r2SCAN run on cubic CaPd2Tl (Fm-3m) finished: fraction of incident solar radiation absorbed by a flat surface = 31 %, Q_LSP (−ε′/ε″) at 633 nm = 0.97, reflectivity R(λ = 633 nm) = 64 %, light transmittance τ_v of a layer of thickness 10 nm under daylight illumination = 49 %
r2SCAN+rVV10 run on tetragonal bismuth thiobromide (P4/nmm) finished: net magnetic moment μ = 0.00 μ_B/atom
r2SCAN run on Sr2LaAlO5 (Fmmm) finished: net magnetic moment μ = 0.00 μ_B/atom
HSE06 run on tetragonal CsBr2F (P4/nmm) finished: calculated bandgap energy = 3.08 eV
isotropic Eliashberg theory in r2SCAN run on orthorhombic LaOs2B2 (Fddd) finished: superconducting transition temperature from isotropic Eliashberg theory = 0.0 K
r2SCAN+rVV10 run on monoclinic Ga4GeS4 (Cc) finished: mean atomic volume = 22.2 Å^3/atom
PBEsol run on tetragonal Ba5Mg30P7 (P4/mmm) finished: net magnetic moment μ = 0.00 μ_B/atom
r2SCAN run on rhombohedral Li2BeSi (R-3m) finished: mean atomic volume = 14.2 Å^3/atom
r2SCAN run on cubic LiCuGa2 (Fm-3m) finished: mean atomic volume = 13.7 Å^3/atom
r2SCAN+rVV10 run on BaTiSe3 (P63/mmc) finished: net magnetic moment μ = 0.00 μ_B/atom
a calculation of effective masses (r2SCAN on HSE06's structure, without spin-orbit coupling) run on monoclinic YHfTaO6 (C2/c) (remark: or more) finished: effective hole mass m_h* along the direction of largest mass = 50 m_0
PBEsol, harmonic run on tetragonal BaAu2Si2 (I4/mmm), element: Au finished: lowest Γ-point optical phonon frequency (PBEsol, negative if imaginary) = 62 cm^-1, highest zone-centre vibrational frequency in PBEsol neglecting LO–TO splitting = 265 cm^-1, PBEsol frequency of the softest cell-doubling mode (negative values denote imaginary modes) = 49 cm^-1, most negative imaginary-mode wavenumber calculated with the PBEsol functional (0 if none) = 0 cm^-1, highest phonon frequency calculated with PBEsol = 277 cm^-1, average phonon wavenumber in GGA-PBEsol = 146 cm^-1